* Si: silicon with 1 F and 1 Sn added, and 3 Si removed, in charge state −1, structure 436d90: PBEsol energy referenced to the starting point -0.71 eV